| compound | symmetry | case | method | remark | result |
|---|---|---|---|---|---|
| bilayer of a-ZrO2 on top of a-SiO2 | - | O atom (bonded to 1 Si at 1.60 Å and 1 Zr at 2.00 Å with an angle of 102°; 2.3 Å from the defect's centre; 1.4 Å into the amorphous SiO2 from the interface) at interstitial H (charge -1; 2.5 Å into the amorphous SiO2 from the interface) in a stack | r²SCAN ΔSCF on HSE06 geometries | atoms' shifts narrowly missed their lab check; one small model of the interface; includes this model's interface dipole | ΔEB(O 1s) referenced to the average line position inside the a-ZrO2 layer without the defect -0.09 eV |
| monoclinic (P21/c) HfO2 with Gd on 6.25% of the cation sites and F on 3.12% of the anion sites | - | stress-free, one quasi-random Hf30Gd2O62F2 cell | HSE06 on r²SCAN+rVV10 geometries | not checked against measurements | total energy relative to the ferroelectric orthorhombic phase (Pca21) -59.2 meV per formula unit |
| CH3C(CH3)OH adsorbed on Pt(111) | - | - | RPBE//rev-vdW-DF2 | the same calculation in rev-vdW-DF2 missed its lab check | E_f [CH4(g)/H2O(g)/H2(g) reference] 3.11 eV |
| Ag atom dissolved interstitially in amorphous W39Si23N38 | - | optimized from starting points in the largest free-volume pockets, avg. over sites | r2SCAN | a learned potential made the glass | net Bader charge on Ag in the relaxed resting position 0.16 e; Bader atomic volume of Ag in the relaxed resting position 17.5 Å³; magnetic moment of Ag at rest (not at a saddle point) 0 μ_B; nearest-neighbor distance of Ag in the relaxed structure 2.24 Å |
| CH3 on acac-precovered Rh(211) (1.7 acac/nm²) | - | 1.78 nm² cell, acac: acetylacetonate | rev-vdW-DF2 | - | shortest C–Rh bond length between adsorbate and surface 2.11 Å; shortest H–Rh bond length between adsorbate and surface 1.96 Å; maximum C–H bond distance in the adsorbate 1.15 Å |
| hydroxylated bixbyite Y2O3 (111) slab, 3.1 bridging OH per nm², 0.5 OH per nm² replaced by Br | - | reaction OH(surface) + HBr(g) → Br(surface) + H2O(g), cell area 1.94 nm² | HSE06//r²SCAN+rVV10 | not checked against measurements | mean energy of reaction for building up this coverage from zero -1.24 eV |
| N diffusing outward at the hexagonal MoSi2(10-11) surface with Si termination | - | N coverage 5.6 nm⁻² (4 per cell), least strongly bound atom, lowest-energy site at depth 2.15–4.3 Å → lowest-energy subsurface site at depth ≤ 2.15 Å, others stay on the surface | BEEF-vdW + harmonic transition-state theory on rescaled rev-vdW-DF2 geometries and vibrations | not checked against measurements; the layer reconstructs the surface, and other reconstructions may be lower; a lower route may have been missed | log₁₀(k/s⁻¹) at 200 °C 6.5; log₁₀(k/s⁻¹) at 300 °C 7.6; log₁₀(k/s⁻¹) at 400 °C 8.5 |
| P21/c Hf0.5Zr0.5O2 with 6.25% of the cations replaced by La and 6.25% by Ta | - | in-plane lattice fixed to the polar phase's (001) plane at +2% biaxial strain, most stable orientation of this phase, one Hf14Zr14La2Ta2O64 special quasirandom structure | r²SCAN+rVV10 | - | density (ρ) 7.947 g/cm³; effective phonon frequency of the polar modes 321 1/cm |
| zinc-blende ZnSe | F-43m | interstitial H, charge -1, C2v symmetry, atom: the defect's H, with 2 Zn as neighbours | r2SCAN | the structure may be metastable in r2SCAN | single-atom spring constant k_max along the stiffest direction with all other atoms clamped 6.60 eV/Å²; on-site force constant along the intermediate principal axis (all other atoms fixed) 4.41 eV/Å²; lowest eigenvalue of the single-atom Hessian (all other atoms frozen) 2.07 eV/Å²; EZP(H) − EZP(D) in the harmonic approximation 57 meV |
| TS for the homogeneous vapor-phase exchange of ligands that converts WO(C2H5)F3 and Zn(C2H5)2 into WO(C2H5)2F2 and Zn(C2H5)F | - | singlet-state reaction | ωB97X-D3(BJ) | - | magnitude of ν_imag 53 1/cm; Hirshfeld charge of the first reactant fragment 0.01 e |
| aluminum nitride | P63mc, hexagonal | S substituting for N at a c-type threading screw dislocation (TSD), b = [0001], line direction [0001], lowest-energy core found, one defect every 10.0 Å along the line | HSE06 on r²SCAN geometries | the same calculation in r2SCAN missed its lab check in Si | dislocation binding energy of the defect with charge +1, positive if attractive 3.11 eV |
| gaseous Sn(nBu)Cl2 | - | name: butyldichlorotin | binary-encounter-Bethe (BEB) theory on G0W0 levels//ωB97X-D3(BJ) | this method missed its lab check | σ_max (total electron-impact ionization) 22.9 Å² |
| amorphous gallium zinc oxide with an atomic Ga:Zn ratio of 1:1 | - | Ga atom (neighbours O at 1.81, 1.86, 1.87 and 1.92 Å; nearest metal Ga at 3.04 Å; 4.73 Å from the defect) at an O vacancy holding one H (charge 0; as H on metal; the missing O was bonded to 1 Ga and 3 Zn; nearest metals Zn at 1.8 Å, Zn at 1.9 Å, Ga at 1.9 Å, Ga at 2.9 Å and Zn at 3.0 Å) | HSE06 on r²SCAN geometries | not checked against measurements; a learned potential made the glass; it may ionize in a larger cell; this method's Ga and In couplings were 30 to 70% too small in two measured radicals; the isotropic part lacks core polarization; this form is never the stable one in HSE06 | ⁶⁹Ga isotropic hyperfine coupling constant 111 MHz; ⁶⁹Ga hyperfine tensor eigenvalue closest to zero 109 MHz; intermediate-magnitude ⁶⁹Ga A-tensor principal component 109 MHz; gallium-69 principal hyperfine parameter A of largest magnitude 115 MHz |
| layered hexagonal (held flat) ZnO with Al on 12.5% of the cation sites and compensating vacancies on 6.25% of the cation sites | - | stress-free, one quasi-random Zn39Al6O48 cell | r2SCAN | - | lattice parameter a 3.390 Å; c lattice parameter 4.409 Å |
| A-type lanthanum oxide | - | Ge-Si pair (Ge_{La}–Si_{La}), charge -1, spin 1/2, about C1 symmetry, nucleus: La with 7 O at 2.39 to 2.88 Å, 3.48 Å from the atom with the most spin | HSE06 | this charge is never the stable one; the isotropic part lacks core polarization | A_iso(¹³⁹La) 63.5 MHz; lanthanum-139 axial hyperfine parameter b (with A∥ = a + 2b) 12.6 MHz |
| aqueous reaction H14F2Si10 (SMILES F[Si]1(F)[SiH]2[SiH2][SiH]3[SiH2][SiH]([SiH2]2)[SiH2][SiH]1[SiH2]3) + HOCl → HCl + H14F2OSi10 (SMILES F[Si]1(F)O[SiH]2[SiH2][SiH]3[SiH2][SiH]([SiH2]2)[SiH2][SiH]1[SiH2]3) | - | un-ionized molecules at 1 M in pure water, without explicit solvation | LC-ωPBE-D3(BJ)/SMD//B3LYP-D4 | checked against only a few measurements | Gibbs free energy of reaction at 25 °C -427.5 kJ/mol |
| Cl diffusion along the Σ19 (116)[1-10] symmetric tilt grain boundary in bcc Mo | - | - | PBEsol | the same calculation in r2SCAN missed its lab check | segregation energy, E_seg, with respect to the most stable bulk site in Mo (negative for attraction) -2.92 eV |
| (-111) HfF4 | - | reaction HfH3* + F* → Hf vacancy + HfH3F(g) at a top Hf atom (originally bonded to 6 F), cell area 1.78 nm² | ωB97M-V//r²SCAN+rVV10 | not checked against measurements | etch product desorption energy 3.36 eV |
| non-crystalline SiO2 having 1.4 free OH groups per nm² of surface | - | one impact of a neutral 35 eV Ar atom, normal incidence, impact parameters 0.34 Å to O (0.6 Å deep) and 1.46 Å to Si (1.2 Å deep), slab at 0 K, depth measured from the topmost host atom, positive inward | r²SCAN molecular dynamics | the total energy wasn't well conserved; one trajectory, not a mean; a learned potential made the glass | projectile kinetic energy at 38.3 fs 4.60 eV; projectile kinetic energy at 51.6 fs 4.55 eV; projectile kinetic energy at 92.1 fs 5.06 eV; projectile kinetic energy at 135.4 fs 1.07 eV; projectile kinetic energy at 216.9 fs 0.35 eV; projectile kinetic energy at 325.6 fs 0.49 eV |
| amorphous In-Ga oxide (In:Ga = 1:5) | - | O atom (bonded to 3 Ga; 3.70 Å from the defect) (the lower in coupling of 2 such) at an O vacancy holding one H (charge -1; as H on metal; the missing O was bonded to 4 Ga; nearest metals Ga at 1.4 Å, Ga at 1.8 Å, Ga at 2.3 Å, Ga at 2.5 Å and Ga at 3.3 Å) | r2SCAN | such values missed their lab check; a learned potential made the glass; it may ionize in a larger cell; metals trap two of the electrons, and in HSE06 such forms are almost never as stable as charge +1 | C_Q(¹⁷O) 3.23 MHz; asymmetry parameter η of the electric field gradient tensor 0.74 |
| MoO2Cl2/diamond(111) with 1 ML of H atop the surface C atoms | - | not dissociated, surface concentration 1.14E14 cm-2 | r²SCAN+rVV10 | the gap nearly closes, so it's sensitive to the cell and method | net QTAIM charge of the adsorbate -0.13 e; adsorbate-induced shift of the vacuum level 0.71 eV |
| amorphous indium zinc oxide with an atomic In:Zn ratio of 1:5 | - | In atom (bonded to 5 O; 2.05 Å from the defect) at an O vacancy (charge +2; the missing O was bonded to 1 In and 2 Zn; nearest metals In at 2.1 Å, Zn at 2.3 Å, Zn at 2.4 Å, Zn at 3.1 Å and Zn at 3.1 Å) | r2SCAN | such values missed their lab check, which had only other elements; a learned potential made the glass | ¹¹⁵In C_Q 238 MHz; asymmetry parameter η of the electric field gradient tensor 0.87 |
| the aqueous cleavage of the Mo-O bond of MoO2(OH)-OMoO2OH (a cluster model of MoO3) by HF2⁻ | - | 2 further explicit waters, etchant at 1 mol/L, a path on which the metal first binds the new group | PBE0-D3(BJ)/SMD//B3LYP-D4 | this method missed its lab check; includes the metal's uptake of water; the metal may hold too few waters; forms with a further bridge, which can be much lower, were left out | Gibbs free energy of the reactant complex relative to the separated reactants at 25 °C -9.6 kJ/mol; ΔG_TS1 relative to the sum of the isolated reactants (Mo–F bond making, T = 25 °C) -0.1 kJ/mol; free energy of intermediate 1 (bond not yet cleaved, new ligand other than water bound to the metal) at 25 °C with respect to the separated reactants -32.5 kJ/mol; Gibbs free energy ΔG at 25 °C of the second transition state, in which the Mo–F bond forms and hydrogen is transferred, referenced to infinitely separated reactants -17.3 kJ/mol; Gibbs energy of the 2nd intermediate with respect to the infinitely separated reactants at 25 °C (bond retained, new group other than water coordinated to the metal) -17.1 kJ/mol; ΔG(separated reactants → H-transfer TS3) at 25 °C -16.0 kJ/mol |
| amorphous Ga-Zn oxide (Ga:Zn = 2:1) | - | H atom (of a hydroxyl; nearest O at 0.993 and 1.68 Å; its O has Ga at 1.84 Å (which has 4 O), Ga at 1.92 Å (5 O)) at interstitial H (charge +1; as a hydroxyl; nearest metals Ga at 2.3 Å, Ga at 2.4 Å, Ga at 2.6 Å, Ga at 3.3 Å and Ga at 3.3 Å) | LAK on r²SCAN geometries | such values missed their lab check, which had only other elements; a learned potential made the glass | ²H quadrupolar coupling constant (C_Q) 0.208 MHz; asymmetry parameter η of the electric field gradient tensor 0.14 |
| atomic O on the Co/Si-terminated CoSi2(110) surface | - | 1.2 O atoms/nm², most stable site | rev-vdW-DF2 | - | maximum host-atom displacement 0.06 Å; host-lattice strain energy 0.06 eV |
| free-standing wurtzite (P6_3mc) ZnO(0001) slab with 7 cation layers | - | 2×2 cell, with 2 × (OH⁻ added on the positive face and H⁺ added on the negative face), doped with 2 N for O and 1 O vacancy per 36 Å² cell, dopants in the outermost cation layer at the polarization's positive face | r²SCAN on r²SCAN+rVV10 geometries | not checked against measurements; sensitive to the arrangement of H | dopant-induced shift in the vacuum-level step ΔE_vac (P+ surface minus P− surface) 0.61 eV |
| anatase TiO2(001) hydroxylated to 4.7 terminal OH groups/nm² | - | Zr atom (bonded to 4 Cl, and to 3 O of the surface) of intact adsorbed ZrCl4, adsorbed at an areal density of 0.78/nm² | PBEsol ΔSCF on r²SCAN+rVV10 geometries | not checked against measurements; the real surface's full reconstruction is left out; less sure for a transition metal in a compound | shift in Zr 3d5/2 core ionisation energy relative to zirconium attached to 4 Cl in ZrCl4 gas -1.57 eV |
| gas-phase protolysis of Ir(hfac)(CO)2 by HI to IrI(CO)2 + H(hfac) | - | Hhfac: hexafluoroacetylacetone (enol), hfac: hexafluoroacetylacetonate | PW6B95-D3(BJ)//ωB97X-D3(BJ) | the same calculation in ωB97M-V missed its lab check on activation energies; a far lower saddle may exist | 298 K enthalpy of the transition structure for elementary step 2 of 2 on the singlet PES relative to infinitely separated reactants 24.7 kJ/mol |
| Zr | P63/mmc | C migration by the interstitial mechanism, in the slowest direction, along [001] | RPBE + harmonic transition-state theory on rescaled r²SCAN geometries and vibrations | the same calculation in r2SCAN missed its lab check on diffusivities | base-10 logarithm of the diffusivity D (m²/s) at 100 °C -36.4; base-10 logarithm of the diffusivity D (m²/s) at 400 °C -22.8; base-10 logarithm of the diffusivity D (m²/s) at 800 °C -16.4; Arrhenius activation energy Ea of diffusion at 400 °C 2.27 eV; log10 of the diffusion pre-exponential factor D0 (m²/s) at 400 °C -5.8 |
| O vacancy holding one H in amorphous In-Si oxide (In:Si = 5:1) | - | averaged over 5 sites, each with 4 In neighbours | HSE06 | a learned potential made the glass; not checked against measurements; the RPA puts such levels lower in energy; some of its traps are shallow in r2SCAN, and may ionise in a larger cell; leaves out sites that trap nothing; at some sites another trap is over 1 eV lower | (−/+) level's depth below the conduction band minimum -0.89 eV; energy of the conduction band minimum relative to the (+1/-1) transition level, after any downhill hop at each charge -1.14 eV |
| amorphous In-Ga-Zn oxide (In:Ga:Zn = 1:4:1) | - | O atom (bonded to 1 In and 3 Ga; 3.71 Å from the defect) at interstitial H (charge +1; as a hydroxyl; nearest metals Ga at 2.3 Å, Zn at 2.3 Å, Ga at 2.4 Å, Ga at 2.5 Å and In at 2.8 Å) | HSE06 on r²SCAN geometries | such values missed their lab check; a learned potential made the glass | C_Q(¹⁷O) 1.72 MHz |
| wurtzite gallium nitride | P63mc, hexagonal | Mg-Sn pair (Mg_{Ga}–Sn_{Ga}), charge 0, atom: Mg with 4 N at 2.01 to 2.06 Å, part of the defect | r2SCAN | - | Mg Bader charge q (ground state) 1.62 e |